Simulation summary

Task: estimate the DD-r²SCAN result for the S(O)–Cu(i) center in monoclinic hafnium oxide (most stable configuration of each charge state) (remark: not checked against measurements).
Answer: lowest eigenvalue of the elastic dipole tensor in charge state +1, with the Fermi level at the VBM (positive for lattice expansion) 3.7 eV, middle of the three eigenvalues of the elastic dipole P, charge state q = +1, Fermi level pinned at the VBM, P > 0 for expansion 10.6 eV and elastic dipole tensor, max. principal value (q = +1, E_F at VBM, > 0 for expansion) 29.9 eV

Q: What does RPBE ΔSCF on r²SCAN+rVV10 geometries give for a surface Rh atom (bonded to 9 Rh, and to Al of the adsorbate; level with the adsorbate-free surface's top heavy atom; one of 3 alike) beside the adsorbed product of the step AlMe2* → AlMe* + Me* (earlier: AlMe3 monomer dissociates at its bond to Me) on bare Rh(111) (coverage 1.01 per nm²) (remark: its lab check passed, but had no case like this; the product may have lower forms)?
A: The Rh 3d5/2 binding energy (referenced to the Fermi level, calibrated to one measured line) is 306.85 eV and the XPS chemical shift of Rh 3d5/2 from the substrate component is -0.37 eV.

Task: estimate the DD-PBE0 on HSE06 geometries result for the Ag(Zn)–N(O) center in zinc oxide (charge +3, spin 1/2, about Cs symmetry, nucleus: O with 4 Zn at 1.98 to 2.01 Å, 4.82 Å from the atom with the most spin).
Answer: isotropic part of the ¹⁷O hyperfine tensor 6.20 MHz, axial component of the ¹⁷O hyperfine tensor, (A∥ − A_iso)/2 2.24 MHz, e²qQ/h for ¹⁷O 0.99 MHz and spin density integrated over the atom's Voronoi cell -0.014 electrons

Task: estimate the ωB97X-D3(BJ) result for the insertion WOF4(g) + SiF2(g) → WO(SiF3)F3(g).
Answer: Hirshfeld charge at the W center of the product 0.84 e and Hirshfeld charge at the Si center of the product 0.47 e

Task: estimate the HSE06 on r²SCAN geometries result for InGaZnO4 in the R3m structure with 25% Sn occupancy of the Zn positions (dopant density 3.1×10²¹ cm⁻³) (crystal with separate Ga and Zn layers, neutral dopants in a periodic supercell, undoped r2SCAN lattice parameters, C_s site symmetry, without SOC) (remark: not checked against measurements; the host is distorted throughout the cell; another form is close in energy, and other methods may prefer it; the conduction band edge is ill-defined).
Answer: doping-induced energy shift of the bottom level of the split CB edge manifold -1.365 eV, spectral weight carried by the lowest level arising from the conduction-band-edge splitting 64 %, conduction band edge shift ΔE_c on doping (second-lowest split level) 1.421 eV and spectral weight of the second-lowest level formed by splitting of the conduction band edge E_c 33 %

Q: What does rev-vdW-DF2 give for the reaction Ti(N(CH3)2)Cl2* → TiCl2* + N(CH3)2* on Si-terminated C49-TiSi2(021) (axes a < c < b) (remark: this method missed its lab check)?
A: The intrinsic activation energy of the surface step, from the adsorbed reactant is 0.14 eV.

Task: estimate the hybrid DFT (HSE06) result for V_O near an interface of Al2O3/SiO2/Si(001) (1.4 Å into the amorphous SiO2 from interface 4, the lower (001) face of Si against SiO2, at a site bonded to 2 Si, Fermi level at the VBM of Si, against O2 molecules) (remark: one site in one model; includes a wider rearrangement of the stack; not checked against measurements).
Answer: defect formation energy in charge state +2 6.19 eV

Q: What does hybrid DFT (HSE06) give for the point defect Nb(Mg) in magnesium aluminate spinel (chemical potentials referenced to the elemental phases) (remark: a hybrid suits this metal reservoir poorly; not checked against measurements)?
A: The defect formation energy at mid-gap is 3.25 eV, the most stable charge state with the Fermi level at midgap is 2 e, the formation energy in the +3 charge state with the Fermi level at the valence band maximum is -6.93 eV, the formation energy in the +2 charge state with the Fermi level at the valence band maximum is -3.93 eV, the formation energy in the +1 charge state with the Fermi level at the valence band maximum is -0.12 eV and the formation energy in the 0 charge state with the Fermi level at the valence band maximum is 5.95 eV.

Task: estimate the r²SCAN ΔSCF result for the Y(Hf)–V(O) center in zircon-type hafnium silicate (charge -1, atom: Y with 7 O at 2.22 to 2.40 Å, part of the defect) (remark: such values missed their lab check, which had only other elements).
Answer: Y 3d binding energy minus that of yttrium substituting for hafnium in charge state -1 0.12 eV, initial-state Y 3d binding-energy shift with respect to the Y_Hf defect with charge -1 0.36 eV and final-state contribution to the Y 3d core-level shift relative to Y on the Hf site in charge state -1 -0.24 eV

Q: What does ωB97X-D3(BJ) give for the reaction MoOF4 + CH3CH(CH3)OH → MoO(CH3CH(CH3)O)F3 + HF in the gas phase?
A: The entropy of activation at 298 K and 1 bar (singlet pathway, from separated reactants) is -175.4 J/(mol K) and the zero-point energy correction to the activation enthalpy from separated reactants (singlet pathway) is -4.7 kJ mol⁻¹.

Q: What does HSE06 on r²SCAN geometries give for an O atom (bonded to 4 In; 2.35 Å from the defect) at an O vacancy (charge +2; the missing O was bonded to 3 In and 1 Ga; nearest metals In at 2.1 Å, In at 2.2 Å, In at 2.6 Å, Ga at 2.6 Å and In at 3.6 Å) in In-Ga-O in the amorphous phase (In:Ga at. ratio 3:1) (remark: such values missed their lab check; a learned potential made the glass)?
A: The C_Q(¹⁷O) is -1.28 MHz.

Task: estimate the LAK on r²SCAN geometries result for an H atom (neighbours Ga at 1.54 Å (which has 3 O); nearest O at 2.29 and 2.57 Å) at an O vacancy with one H 3.7 Å away (charge -1; as H on metal; the missing O was bonded to 1 In and 2 Ga; the metals nearest to the vacant site are In at 1.5 Å, In at 2.0 Å, In at 2.4 Å, In at 3.3 Å and Ga at 3.3 Å) in In-Ga-O in the amorphous phase (In:Ga at. ratio 1:1) (remark: such values missed their lab check, which had only other elements; a learned potential made the glass; it may ionize in a larger cell; metals trap two of the electrons, and in HSE06 such forms are almost never as stable as charge +1).
Answer: ²H quadrupolar coupling constant (C_Q) 0.080 MHz and asymmetry η_Q of the quadrupole coupling tensor 0.09

Q: What does rev-vdW-DF2 give for the reaction Ir(CH2CHCH2)(CO)2* → Ir(CH2CHCH2)(CO)* + CO* on Ir(100) (remark: this method missed its lab check)?
A: The intrinsic activation energy of the surface step, from the adsorbed reactant is 0.07 eV.

Q: What does DFT (r2SCAN) give for Ni at the fcc Cu Σ19(331)[1-10] symmetric tilt grain boundary (solute at the most compressed Cu site of the GB, 1 atom per 1.11 nm²) (remark: this method missed its lab check)?
A: The energy change on moving the solute from a substitutional site in bulk Cu to the segregation site is -0.04 eV.

Task: estimate the DFT (PBEsol) result for the band of the antisymmetric Hf-N stretch of N bonded to two C and Hf (mixed with the rock of CH3 bonded to N; symmetric N-C stretch of CH3 bonded to N; one mode per cell) at the reacting site after the step Zn-O-H* + Hf(NMe2)4 → Zn-O-Hf(NMe2)3* + HNMe2 (earlier: ZnMe2 binds at O-H and loses Me as CH4, then H2O replaces the grafted group's Me with OH, releasing CH4) on α-cristobalite SiO2(101) with 4.9 single silanols per nm² (1.6 nm² cell) (remark: not checked against measurements; the product may have lower forms).
Answer: infrared band strength per cell for out-of-plane polarisation 0.8 km/mol

Task: estimate the rev-vdW-DF2 result for the reaction Al(N(CH3)2)Cl* → Al(N(CH3)2)* + Cl* on Al/Ru-terminated RuAl(110) (remark: this method missed its lab check).
Answer: intrinsic activation energy of the surface step, from the adsorbed reactant 0.26 eV

Task: estimate the r²SCAN ΔSCF on HSE06 geometries result for an added Cu atom (bonded to 2 O at 1.82 to 1.87 Å and 1 H at 2.04 Å; 4.7 Å into the amorphous InGaZnO4 from the interface) at Cu on Ga's site with added H (charge -1; 3.7 Å into the amorphous InGaZnO4 from the interface) in a stack of bilayer model 2 of a-SiO2 on top of a-InGaZnO4 (remark: atoms' shifts narrowly missed their lab check; one small model of the interface; includes a wider rearrangement of the stack; a lower structure may be missing).
Answer: ΔE_B(Cu 2p) relative to CuCl(g) (solid from E_VBM of a-InGaZnO4, gas from E_vac) -9.28 eV

Task: estimate the HSE06 on r²SCAN+rVV10 geometries result for a free-standing Hf0.5Zr0.5O2 slab (parent phase: tetragonal P42/nmc, orientation: (100), cation layers: 8) (indexed using lattice parameters 3.6, 3.6 and 5.2 Å, Hf planes alternating with Zr planes, 1 O-to-NH exchange(s) per 37 Å² on each of the two surfaces) (remark: this method missed its lab check; it may have no barrier to the lower form; sensitive to the arrangement of H; only metastable; the k-mesh can miss a band edge).
Answer: ionisation energy from the bulk band edge (mean of both faces) 7.19 eV

Task: estimate the r²SCAN ΔSCF on r²SCAN+rVV10 geometries result for a C atom (bonded to H, O and 2 C) of intact adsorbed iPrOH on bare GaN(10-10) (coverage 1.01 per nm²) (remark: not checked against measurements; at best metastable, as a reacted form is lower).
Answer: ΔBE(C 1s) vs. gas-phase iPrOH C bonded to H, O and 2 C -0.50 eV, initial-state part of the C 1s shift (relative to C bonded to H, O and 2 C in gaseous iPrOH) 1.09 eV and final-state (screening) part of the C 1s shift (relative to C bonded to H, O and 2 C in gaseous iPrOH) -1.59 eV

Q: What does PBE0-D3(BJ)/SMD//B3LYP-D4 with 12 explicit outer waters give for aqueous [V(NH3)(H2O)5]³⁺ + e⁻ → [V(NH3)(H2O)5]²⁺ (remark: the method's mean absolute error on like measurements is 0.19 V)?
A: The standard reduction potential E° versus the standard hydrogen electrode is -0.08 V.

Task: estimate the optB88-vdW//rev-vdW-DF2 result for CH3CH2I* → CH3CHI* + H* on Ru(0001) precovered with 5.9 Cl/nm² (1.02 nm² of surface per periodic cell) (remark: the same calculation in rev-vdW-DF2 missed its lab check on clean surfaces' barriers; the barrier may be too high, as the path starts above the reactants' lowest state; any barrier to entering the layer is left out).
Answer: apparent activation energy relative to the gas-phase reactant -0.18 eV

Q: What does DFT (r2SCAN) give for the Cl(S)–V(Zn) center in zinc-blende ZnS (in the q = -1 charge state) (remark: such values missed their lab check, which had only other elements)?
A: The initial-state contribution to the S 2p XPS binding-energy shift from the pristine crystal, averaged over 3 atoms 2.9 Å from the defect centre is -1.29 eV, the initial-state contribution to the Zn 2p XPS binding-energy shift from the pristine crystal, averaged over 3 atoms 3.0 Å from the defect centre is -0.11 eV, the initial-state contribution to the Zn 2p XPS binding-energy shift from the pristine crystal, averaged over 6 atoms 3.9 Å from the defect centre is -0.58 eV and the initial-state contribution to the Zn 2p XPS binding-energy shift from the pristine crystal, averaged over 3 atoms 4.7 Å from the defect centre is -0.63 eV.

Task: estimate the ωB97M-V/SMD//B3LYP-D4 result for the aqueous cleavage of the Si-N bond of Si(NH2)F2-N(SiH3)2 (a cluster model of silicon nitride) by F⁻ with NH4⁺ (3 further explicit waters, etchant at 1 mol/L, its parts already together, associative path) (remark: this method missed its lab check).
Answer: electronic energy of the reactant complex relative to the isolated reactants -34.5 kJ mol⁻¹, relative electronic energy of the first intermediate (adduct, separated reactants = 0) -86.2 kJ mol⁻¹, electronic energy ΔE of the second TS (transfer of H) measured from the separated reactants -56.7 kJ mol⁻¹, ΔE_el(separated reactants → adduct IM2) -76.0 kJ mol⁻¹, third-transition-state electronic energy relative to separated reactants, Si-O bond making with H transfer -59.1 kJ mol⁻¹ and ΔE(IM3, adduct) relative to separated reactants -128.5 kJ mol⁻¹

Task: estimate the DFT (PBEsol) result for cubic zinc-blende AlN with 12.5% of the cations substituted by Ga and 12.5% by Lu (fully relaxed Al36Ga6Lu6N48 supercell, one special quasi-random structure) (remark: not checked against measurements).
Answer: unit-cell edge length a 4.479 Å